Computed values

UNiAs2 (P4/nmm) was studied in r²SCAN, where its enthalpy of formation equals -0.77 eV atom⁻¹.
Within r²SCAN, δ′-LiAl3 is found to have an enthalpy of formation of -0.08 eV atom⁻¹.
Within r²SCAN, BaBi2Ta2O9 (barium bismuth tantalate) (#139) is found to have an enthalpy of formation of -2.56 eV atom⁻¹.
Within r²SCAN, Fe7GaAl4 (P-3m1) is found to have an enthalpy of formation of -0.17 eV atom⁻¹.
Within r²SCAN, Sr3Cu2Sc2O5S2 (#139) is found to have an enthalpy of formation of -2.65 eV atom⁻¹.
Within r2SCAN+rVV10, Sn(SeO3)2 (P21/c) is found to have an enthalpy of formation of -1.19 eV atom⁻¹.
delta-molybdenum mononitride (#186) was studied in r²SCAN, where its enthalpy of formation equals -0.51 eV atom⁻¹. In the lab, MoN (phase not stated) shows a formation enthalpy of -70 kJ/mol.
Fe5Co3 (#229) was studied in r²SCAN, where its enthalpy of formation equals -0.18 eV atom⁻¹.
Ni (nickel) (spin-restricted) was studied in r²SCAN, where its enthalpy of formation equals 0.12 eV atom⁻¹.
Mg3Co2Ga7 (#15) was studied in r²SCAN, where its enthalpy of formation equals -0.20 eV atom⁻¹.
Within r²SCAN, V3SiC (#63) is found to have an enthalpy of formation of -0.63 eV atom⁻¹.
Within r²SCAN, Hf2Ti (#194) is found to have an enthalpy of formation of 0.01 eV atom⁻¹.
EuTi2Sb2O (#123) was studied in r²SCAN, where its enthalpy of formation equals -1.51 eV atom⁻¹.
ZnSe (zinc(II) selenide) was studied in r²SCAN, where its enthalpy of formation equals -0.85 eV atom⁻¹. Experiment gives it a formation enthalpy of -163 kJ/mol (298 K).
Within r²SCAN, Zr6CuO (P-1) is found to have an enthalpy of formation of -0.72 eV atom⁻¹.
Within r²SCAN, AlTaO4 (aluminium tantalate) (#12) is found to have an enthalpy of formation of -3.21 eV atom⁻¹.
TiP (titanium monophosphide) (#194) was studied in r²SCAN, where its enthalpy of formation equals -1.31 eV atom⁻¹. As measured, it has a formation enthalpy of -282.8 kJ/mol (298 K).
Within r²SCAN, TaCo4Al3 (#139) is found to have an enthalpy of formation of -0.49 eV atom⁻¹.
Within r²SCAN, ZrVGe (#139) is found to have an enthalpy of formation of -0.76 eV atom⁻¹.
Cd4OS3 (Pmn21) was studied in r²SCAN, where its enthalpy of formation equals -0.88 eV atom⁻¹.
TbAl2Ge2 (#164) was studied in r²SCAN, where its enthalpy of formation equals -0.50 eV atom⁻¹.
Within r²SCAN, CaLa5Te8 (#82) is found to have an enthalpy of formation of -1.86 eV atom⁻¹.
CdGa2O4 (cadmium gallium oxide) (#62) was studied in r²SCAN, where its enthalpy of formation equals -1.82 eV atom⁻¹. In the lab, CdGa2O4 (Fd-3m) shows a formation enthalpy of -324.1 kcal/mol (298 K).
Ba4ZrTi3O12 (#107) was studied in r²SCAN, where its enthalpy of formation equals -3.45 eV atom⁻¹.